Computed values

At the MACE-MPA-0 (machine-learned potential) level, Co₂Mg₃Y₂ [C2/m, monoclinic] (+3% biaxial strain in the (010) plane) shows a mean atomic volume of 21.4 A^3/atom.

At the PET-OMat-S (machine-learned potential) level, BaCuScSeTe₂ [Cmc2₁, orthorhombic] shows a mean atomic volume of 28.5 A^3/atom.

According to r2SCAN, BiS₃Sc₄ [I4/mmm, tetragonal] (-1% uniaxial strain along [110]) has a mean atomic volume of 20.3 A^3/atom.

According to PET-OMAD-S (machine-learned potential), Hf2InP [P63/mmc] (+1.5% biaxial strain in the (0001) plane) has a mean atomic volume of 20.4 A^3/atom.

According to rVV10, NiOF3 [C2/m] has a mean atomic volume of 12.2 A^3/atom.

According to PBEsol, HfSi3C4 [Amm2] (Imm2 order with 42% unlike pairs) has a mean atomic volume of 11.7 A^3/atom.

At the PET-OMAD-S (machine-learned potential) level, Ca₂GaPt₂Sn₃ [Cm, monoclinic] (at 1 GPa) shows a mean atomic volume of 21.1 A^3/atom.

At the PBEsol level, As₆In₇N [R3m, rhombohedral] (-1.6% biaxial strain in the (0001) plane) shows a mean atomic volume of 25.7 A^3/atom.